Simulation summary

formula & space group & case & functional & remark & result \\
\hline
Sc$_2$Ru$_3$Al & Cmmm & - & OFR2 & - & density of electronic states g(E) within roughly 0.2 eV on either side of the Fermi level 0.881 states/eV per atom \\
ZnGeP2 & P-4m2 & +3% biaxial strain in the (001) plane & PET-MAD-S 1.6 (machine-learned potential) & - & strain-induced change in total energy 12.98 meV per atom; average in-plane stress (σ$_{xx}$ + σ$_{yy}$)/2 (tensile > 0) 3.398 GPa \\
TaVSi$_4$ & Cm & - & rMS-RPBEl & doubtful: it includes the strain energy of another functional's geometry & formation energy -0.04 eV/atom \\
Pd$_2$AuZn$_6$ & P$\bar{6}$2m & - & r2SCAN & - & density of electronic states g(E) within roughly 0.2 eV on either side of the Fermi level 0.281 states/eV per atom \\
CdY2PbO6 & R3 & - & HSE06 & - & formation energy -2.30 eV/atom \\
LaHfAs2 & R-3m & - & optB88-vdW & - & density of electronic states g(E) within roughly 0.2 eV on either side of the Fermi level 0.424 states/eV per atom; average Fermi velocity 5.707 10⁵ m/s \\
LaYCo & Immm & pressurized to 2 GPa & r2SCAN & - & computed band gap 0.00 eV \\
Ca$_2$RhAgN & P4/mmm & - & PBEsol & - & softest optical mode frequency at q = 0 (negative if unstable) 38.29 cm-1; basal-plane ρ$_e$-ph at 300 K 25.57 μΩ cm; c-axis ρ$_e$-ph at 300 K 3.416 μΩ cm; electron-phonon interaction constant lambda 0.173; electron MFP at 300 K 17.93 nm \\